DFT results

We ran HSE06 on the complex formed by P replacing N and F at an interstitial site in GaN (charge 0, spin 1/2, about Cs symmetry, nucleus: Ga with 3 N at 1.92 to 1.95 Å, 1 F at 2.11 Å and 1 P at 2.35 Å, 2.35 Å from the atom with the most spin) (remark: this charge is never the stable one) and found that its nuclear quadrupole coupling constant (NQCC) of gallium-69 is 38.5 MHz, its EFG asymmetry (Vxx − Vyy)/Vzz is 0.01, its spin-up minus spin-down electron count in the atom's Voronoi cell is 0.050 electrons, its Ns↑ − Ns↓ in the atom's PAW sphere is 0.002 electrons, its PAW-sphere p spin population of the atom is 0.028 electrons and its d contribution to the site's PAW-sphere spin magnetisation is 0.010 electrons.